We ran ωB97M-V//ωB97X-D3(BJ) on gaseous PbF (name: lead monofluoride) and found that its lead 6p content of the orbital vacated by vertical electron removal is 92 %, its fluorine 2p content of the orbital vacated by vertical electron removal is 4 %, its contribution from outside the free atoms' occupied shells to the orbital emptied by vertical ionisation is 4 % and its RMS radius of the orbital vacated by vertical ionization is 1.9 angstrom.